Simulation summary

Within HSE06, a Cd_Sn center in La3NiSn (P63/mmc) (1 out of 6) is found to have a substitution energy of 0.69 eV.

A Zr_Si⁰ center in Zr3MnAl3Si2 (P-62m) (pure-element reservoirs, 27-atom supercell) was studied in r2SCAN+rVV10, where its formation energy equals 4.45 eV.

Within r²SCAN, a V_La⁰ center in La2RuPt3As4 (P-4m2) (pure-element reservoirs, 30-atom supercell) is found to have a formation energy of 4.51 eV.

A sheet of Pt3TeS2Se3 (Cm) (thickness of 2 layers) was studied in BEEF-vdW (remark: doubtful), where its ionization energy equals 5.09 eV.

Within HISS, the (100) ordered Ga0.2Al0.8As0.4Sb0.6 surface (I-4m2) (4.2 Å thick layer) is found to have an ionization energy of 5.65 eV.

A Mn_Ta center (8-fold site) in Ta3Ru4Al (R-3m) (1 out of 12) was studied in PBEsol (remark: doubtful), where its spin polarisation near the Fermi level equals -0.56 % and its net spin moment of the cell equals 4.096 μB.

Sr2TiO3F2 (P4/nmm) was studied in PBEsol, where its electron effective mass equals 0.82 electron masses.

A P_O center (2-fold site) in lithium potassium sulfate (P63) (1 out of 24) was studied in mBEEF (remark: doubtful: it includes the strain energy of another functional's geometry), where its substitution energy equals 6.25 eV.